Calculated properties

HSE06 predicts that In5P2As3 (space group I-4m2) has a volume of 27.3 Å³ per atom.